Crystal & Case & Theory & Remark & Total EI cross section (100 eV) [Å²] & Total EI cross section (200 eV) [Å²] & Total EI cross section (500 eV) [Å²] & Total EI cross section (1000 eV) [Å²] \\
\hline
gaseous Ga(OMe)3 & name: trimethoxogallium & binary-encounter-Bethe (BEB) theory on Hartree-Fock orbitals with an ωB97M-V threshold & not checked against measurements & 15.4 & 13.0 & 8.10 & 5.07 \\
gaseous ZnF(OH) & name: fluoro(hydroxo)zinc & binary-encounter-Bethe (BEB) theory on Hartree-Fock orbitals with an ωB97M-V threshold & not checked against measurements & 5.40 & 5.05 & 3.50 & 2.30 \\
gaseous GaBr2I & name: dibromoiodogallium & binary-encounter-Bethe (BEB) theory on Hartree-Fock orbitals with an ωB97M-V threshold & not checked against measurements & 14.0 & 10.6 & 6.12 & 3.72 \\
gaseous FeO2 & name: iron dioxide & binary-encounter-Bethe (BEB) theory on Hartree-Fock orbitals with an ωB97M-V threshold & not checked against measurements; its ionization threshold is unsure; Hartree-Fock's electronic state may differ from DFT's; a ground state's spin is unsure & 5.75 & 5.13 & 3.37 & 2.15 \\
gaseous BH3(thf) & name: trihydrido(tetrahydrofuran)boron & binary-encounter-Bethe (BEB) theory on Hartree-Fock orbitals with an ωB97M-V threshold & not checked against measurements & 13.7 & 11.0 & 6.48 & 3.94 \\
gaseous MeCH=NH & name: ethanimine & binary-encounter-Bethe (BEB) theory on Hartree-Fock orbitals with an ωB97M-V threshold & not checked against measurements & 7.03 & 5.66 & 3.35 & 2.04 \\
gaseous LaCl3(NHMe2) & name: trichloro(dimethylamine)lanthanum & binary-encounter-Bethe (BEB) theory on Hartree-Fock orbitals with an ωB97M-V threshold & not checked against measurements; Hartree-Fock's electronic state may differ from DFT's & 21.2 & 16.6 & 9.59 & 5.77 \\
gaseous VOBr3 & name: tribromooxovanadium & binary-encounter-Bethe (BEB) theory on Hartree-Fock orbitals with an ωB97M-V threshold & not checked against measurements; Hartree-Fock's electronic state may differ from DFT's & 14.2 & 11.2 & 6.55 & 3.97 \\
gaseous GaOF & name: fluorooxogallium & binary-encounter-Bethe (BEB) theory on Hartree-Fock orbitals with an ωB97M-V threshold & not checked against measurements & 5.48 & 4.89 & 3.27 & 2.12 \\
gaseous SnMe2F2 & name: difluorodimethyltin & binary-encounter-Bethe (BEB) theory on Hartree-Fock orbitals with an ωB97M-V threshold & not checked against measurements & 10.2 & 8.55 & 5.25 & 3.24 \\
gaseous Sn(NCO)4 & name: tetrakis(isocyanato)tin & binary-encounter-Bethe (BEB) theory on Hartree-Fock orbitals with an ωB97M-V threshold & not checked against measurements & 17.6 & 15.2 & 9.49 & 5.90 \\
gaseous SiH3OO & name: silylperoxyl radical & binary-encounter-Bethe (BEB) theory on Hartree-Fock orbitals with an ωB97M-V threshold & not checked against measurements & 6.27 & 5.21 & 3.17 & 1.95 \\
gaseous BH2Me & name: methylborane & binary-encounter-Bethe (BEB) theory on Hartree-Fock orbitals with an ωB97M-V threshold & not checked against measurements & 5.47 & 4.24 & 2.44 & 1.47 \\
gaseous GeCl(OEt) & name: chloro(ethoxo)germanium & binary-encounter-Bethe (BEB) theory on Hartree-Fock orbitals with an ωB97M-V threshold & not checked against measurements & 12.5 & 9.91 & 5.79 & 3.50 \\
gaseous HfCl4(OMe2) & name: tetrachloro(dimethyl ether)hafnium & binary-encounter-Bethe (BEB) theory on Hartree-Fock orbitals with an ωB97M-V threshold & not checked against measurements; Hartree-Fock's electronic state may differ from DFT's & 21.7 & 17.2 & 10.1 & 6.11 \\
gaseous CoH2F & name: fluorodihydridocobalt & binary-encounter-Bethe (BEB) theory on Hartree-Fock orbitals with an ωB97M-V threshold & not checked against measurements; its ionization threshold is unsure; Hartree-Fock's electronic state may differ from DFT's; a ground state's spin is unsure; a species has a lower, rearranged form & 5.08 & 4.64 & 3.15 & 2.04 \\
gaseous CrO2Cl & name: chlorodioxochromium & binary-encounter-Bethe (BEB) theory on Hartree-Fock orbitals with an ωB97M-V threshold & not checked against measurements; its ionization threshold is unsure; Hartree-Fock's electronic state may differ from DFT's & 7.90 & 6.79 & 4.29 & 2.68 \\
gaseous AsH2Cl & name: chloroarsine & binary-encounter-Bethe (BEB) theory on Hartree-Fock orbitals with an ωB97M-V threshold & not checked against measurements & 7.31 & 5.48 & 3.07 & 1.82 \\
gaseous (CF3)2CO & name: hexafluoroacetone & binary-encounter-Bethe (BEB) theory on Hartree-Fock orbitals with an ωB97M-V threshold & not checked against measurements & 10.3 & 9.78 & 6.64 & 4.27 \\
gaseous MnOCl & name: chlorooxomanganese & binary-encounter-Bethe (BEB) theory on Hartree-Fock orbitals with an ωB97M-V threshold & not checked against measurements; its ionization threshold is unsure; Hartree-Fock's electronic state may differ from DFT's; spin-contaminated & 7.33 & 6.15 & 3.84 & 2.40 \\
gaseous MoHF4 & name: tetrafluorohydridomolybdenum & binary-encounter-Bethe (BEB) theory on Hartree-Fock orbitals with an ωB97M-V threshold & not checked against measurements; Hartree-Fock's electronic state may differ from DFT's & 7.51 & 7.04 & 4.72 & 3.03 \\
gaseous AlFI2 & name: fluorodiiodoaluminium & binary-encounter-Bethe (BEB) theory on Hartree-Fock orbitals with an ωB97M-V threshold & not checked against measurements & 12.0 & 9.02 & 5.10 & 3.05 \\
gaseous BH2Et & name: ethylborane & binary-encounter-Bethe (BEB) theory on Hartree-Fock orbitals with an ωB97M-V threshold & not checked against measurements & 7.96 & 6.22 & 3.60 & 2.17 \\
gaseous Sn(CH2SiMe3)Cl3 & name: trichloro(trimethylsilylmethyl)tin & binary-encounter-Bethe (BEB) theory on Hartree-Fock orbitals with an ωB97M-V threshold & not checked against measurements & 25.0 & 19.3 & 11.1 & 6.66 \\